Simulation summary

A Ga atom (bonded to 5 O; 2.70 Å from the defect) at interstitial H (charge -1; as a hydroxyl; nearest metals Ga at 2.4 Å, Ga at 2.4 Å, Ga at 2.5 Å, Ga at 2.7 Å and In at 2.9 Å) in amorphous In-Ga-O with In:Ga = 1:2 was studied in HSE06 on r²SCAN geometries (remark: such values missed their lab check; a learned potential made the glass; metals trap two of the electrons, and in HSE06 such forms are almost never as stable as charge +1; includes a lasting rearrangement of the glass), where its ⁷¹Ga quadrupole coupling C_Q (eQV_zz/h) equals -13.6 MHz. Within one-shot HSE06 on r²SCAN+rVV10 orbitals and geometries, a free-standing (011) film of 8 cation layers cut from polar orthorhombic (Pca21) Hf0.5Zr0.5O2 (polar axis c, Hf and Zr in alternate planes, with 5 H2O taken up on each face per 37 Å² cell) (remark: the same calculation in r2SCAN+rVV10 missed its lab check; includes the effect of the field from its faces' net charge; the bare film is only metastable) is found to have an adsorption energy per H₂O relative to the bare film (negative if favorable) of -0.964 eV. Within RPBE//r²SCAN+rVV10, the ligand transfer F* + HI → I* + HF, which hands I to a top Al atom (originally bonded to 6 F) on α-AlF₃(011̄2) at its sixfold-coordinated site (lateral cell area of 1.92 nm²) (remark: r2SCAN+rVV10 missed its lab check on barriers; a higher saddle may lie on the way; the barrier may be largely the molecule's release from another site) is found to have an activation barrier relative to the adsorbed state of 0.86 eV, an apparent activation barrier relative to the separated reactants of 0.74 eV, a reverse barrier from the adsorbed products of 0.93 eV and an overall barrier including desorption (largest rise from any state to a later one) of 0.86 eV. Within r²SCAN with semicore states, a Zn atom (bonded to 5 O at 2.00 to 2.13 Å) in amorphous In-Ga-Zn oxide (In:Ga:Zn = 4:1:1) (defect-free, quenched sample 7) (remark: such values missed their lab check; a learned potential made the glass) is found to have a ⁶⁷Zn quadrupole coupling constant (C_Q) of -11.8 MHz. antipolar orthorhombic (Pbca) Hf0.5Zr0.5O2 with Ta on 12.5% of the cation sites and N on 6.25% of the anion sites (stress-free, one quasi-random Hf14Zr14Ta4O60N4 cell) was studied in DFT-r2SCAN (remark: not checked against measurements), where its total energy difference with respect to the polar Pca2_1 polymorph equals -5.6 meV per formula unit. The reaction N-GaMe2* + NH3 + NH3 → N-GaMe(NH2)* + CH4 + NH3 (co-reactant's ligand exchange; following N-H* + GaMe3 → N-GaMe2* + CH4; the grafted Ga is bonded to one N and one NH2 of the surface) on NH₂/H-terminated GaN(101̄0) (one NH₂ per surface Ga, one H per surface N) (periodic cell with a 0.99 nm² cross section) was studied in r²SCAN+rVV10, where its TS bond length of the new H-N bond equals 1.03 angstrom, its TS bond length of the new H-C bond equals 1.42 angstrom, its TS bond length of the new Ga-N bond equals 1.88 angstrom, its transition-state N-H bond length, shorter of the two bonds broken equals 1.33 angstrom, its interatomic N-H distance at the TS for the longer of two bonds that break equals 2.02 angstrom and its TS bond length of the scissile Ga-C bond equals 2.24 angstrom. Within rev-vdW-DF2, the reaction WO(C₂H₅)Cl₃* + H* → WOCl₃* + C₂H₆* on the W(110) surface (remark: this method missed its lab check; a lower path, on which other bonds change too, may exist; the barrier may be far too high, as the path may not begin at the reactant's lowest pose) is found to have an ETS − EIS, with the reactants adsorbed separately as the initial state of 1.32 eV. Within PBEsol ΔSCF on r²SCAN+rVV10 geometries, a C atom (in C8H21HfO4; bonded to 3 H and C; C-C 1.51 Å; one of 2 alike) of reacted Hf(OEt)4 (turned into C8H21HfO4 (with H from the slab, on O)) on low-cristobalite SiO₂ (101) facet terminated by single silanols at 4.9/nm² (0.61 nm⁻² coverage) (remark: not checked against measurements; other products may be lower) is found to have a core-level C 1s binding-energy shift (relative to C bonded to 3 H and C in gaseous Hf(OEt)4) of -0.02 eV. Within PBEsol ΔSCF on r²SCAN+rVV10 geometries, a B atom (bonded to 4 H and B; 1.5 Å above the adsorbate-free surface's top heavy atom) of intact adsorbed B2H6 on bare monoclinic HfO2(001) (coverage 0.95 per nm²) (remark: its lab check passed, but had no case like this; the surface is metastable, as it has a lower form; at best metastable, as a reacted form is lower; a bond of the surface opens) is found to have a B 1s binding energy (referenced to the vacuum level of the adsorbate-free surface, calibrated to one measured line) of 196.85 eV. Interstitial Ti at the perfect screw dislocation in cubic Si (Fd3̄m) (Burgers vector 1/2⟨110⟩, line along ⟨110⟩, core structure: glide set, reconstructed with a double period, one defect per 15.4 Å of line) was studied in HSE06 on r²SCAN geometries (remark: the same calculation in r2SCAN missed its lab check), where its segregation energy to the dislocation for charge state +1, sign chosen so that positive means attraction equals 0.43 eV and its segregation energy to the dislocation for charge state 0, sign chosen so that positive means attraction equals 0.91 eV. Ho-doped polar orthorhombic HfO₂ (Pca2₁) with Ho on 18.8% of cation sites and charge-compensating vacancies on 4.69% of O sites (zero external stress, random alloy modelled by one Hf₂₆Ho₆O₆₁ SQS) was studied in r²SCAN+rVV10 (remark: the polar phase is strongly distorted), where its cell volume divided by the number of cation sites equals 33.96 Å³ and its mean polar shift of the anions from ideal fluorite positions equals 0.168 angstrom. A Ga atom (bonded to 6 O at 1.89 to 2.25 Å) in amorphous-phase Ga₂O₃ (pristine structure from quench run 7) was studied in r²SCAN with semicore states (remark: such values missed their lab check; a learned potential made the glass), where its ⁷¹Ga quadrupole coupling C_Q (eQV_zz/h) equals -18.8 MHz. gaseous Ti(C3H9SSi)2(C5H5)2 (C3H9SSi has SMILES C[Si](C)(C)[S-]) (from the crystal with space group P21/c, Z = 8 per primitive cell) was studied in rev-vdW-DF2, where its molecular dipole moment equals 2.35 D, its mean Ti-S bond length equals 2.416 angstrom and its mean Ti-C bond length equals 2.407 angstrom. Within r²SCAN molecular dynamics, one impact of a neutral 25 eV Ar atom on reconstructed clean β-Si₃N₄(0001) (incidence along the surface normal, lateral distance 1.78 Å to the N atom 0.8 Å below the top and 0.46 Å to the Si atom 1.9 Å below the top, slab temperature 0 K) (remark: not checked against measurements; one trajectory, not a mean) is found to have a final number of broken substrate bonds of 0.00. Within HISS, the point defect Ni_Ti in rutile TiO₂ (spin-polarized, total moment 1 μB at charge state -1 and 2 μB at charge state -2) (remark: depends on the cell's size; the host also self-traps holes; such barriers missed their lab check, and real ones can be far lower) is found to have a classical barrier to hole trapping by the defect in charge state -2, from configuration-coordinate curves of 0.01 eV and a Marcus barrier for hole capture in charge state -2 of 0.01 eV. Within DFT-r2SCAN, a Zn atom (bonded to 5 O; 3.94 Å from the defect) at an O vacancy (charge 0; the missing O was bonded to 1 Ga and 3 Zn; nearest metals Ga at 1.4 Å, Zn at 1.6 Å, Zn at 2.2 Å, Zn at 2.3 Å and Zn at 3.2 Å) in amorphous Ga-Zn-O with Ga:Zn = 1:2 (remark: such values missed their lab check; a learned potential made the glass) is found to have a ⁶⁷Zn quadrupole coupling constant (C_Q) of 26.0 MHz and an EFG asymmetry parameter η of 0.38.